DFT results

r2SCAN meta-GGA gives triclinic Cs3KH4O4 in P1 a theoretical band gap of 4.36 eV.